Computed values

Compound & Space group & Case & Method & WF [eV] \\
\hline
AuO & P2_1/c, no. 14 & (110) slab, t_film = 7.8 Å & r2SCAN & 6.43 \\